{"compound": "orthorhombic ordered Ta0.5Nb0.5Ni3", "space_group": "Pmm2, orthorhombic", "system": "-0.75% (100) biaxial strain", "method": "PBE", "DOS near EF (about ±0.2 eV) [states/eV per atom]": 0.640, "elastic strain energy [meV per atom]": 1.857, "average in-plane normal stress (+ tensile, − compressive) [GPa]": -3.095}
{"compound": "cubic AgF", "space_group": "Pm-3m, cubic", "system": "-1% (001) biaxial strain", "method": "LDA", "remark": "doubtful", "DOS near EF (about ±0.2 eV) [states/eV per atom]": 0.148}